SnNi$_4$Zr (F$\bar{4}$3m) | DFT (PBEsol) | resistivity at 300 K: 84 μΩ cm
β-Ta2H (C222) | DFT (r2SCAN) | resistivity at 300 K: 12 μΩ cm
Ni$_2$CuSr$_2$ (Immm) | DFT (PBEsol) | resistivity at 300 K: 18 μΩ cm
Nb3Pd (Pm-3n) | DFT (r2SCAN) (remark: doubtful) | resistivity at 300 K: 211 μΩ cm
GaZnLa (Ima2), on the lattice of LaZnAl | DFT (r2SCAN) | resistivity at 300 K: 68 μΩ cm
IrTa$_7$ (Pm$\bar{3}$) | DFT (PBEsol) | resistivity at 300 K: 59 μΩ cm
Mo$_5$W$_3$ (P$\bar{4}$m2) | DFT (r2SCAN) | resistivity at 300 K: 7 μΩ cm
BaMgAg (I4/mmm) | DFT (r2SCAN) | resistivity at 300 K: 34 μΩ cm
Au$_2$Sr (Fd$\bar{3}$m), on the lattice of SrPd2 | DFT (r2SCAN) (remark: doubtful: two programs disagree under PBEsol) | resistivity at 300 K: 27 μΩ cm
Nb$_2$CSi (Imm2) | DFT (r2SCAN) (remark: doubtful: the cells may differ in a second way, such as a distortion that only some of them made, so their differences needn't come from the stated change) | resistivity at 300 K: 65 μΩ cm
ZnCuBa$_4$ (P4/mmm) | DFT (PBEsol) | resistivity at 300 K: 64 μΩ cm
Zn$_2$AgCa (R3m) | DFT (r2SCAN) | resistivity at 300 K: 17 μΩ cm
Cd$_2$SrBa$_2$ (P$\bar{3}$m1) | DFT (PBEsol) | resistivity at 300 K: 91 μΩ cm
Cu$_2$La$_2$I (P$\bar{6}$m2), on the lattice of La2Ni2I | DFT (PBEsol) | resistivity at 300 K: 74 μΩ cm
AlYMgGe$_2$ (P3m1) | DFT (r2SCAN) (remark: doubtful) | resistivity at 300 K: 63 μΩ cm
AgMg$_2$BaGe (I4mm) | DFT (PBEsol) | resistivity at 300 K: 20 μΩ cm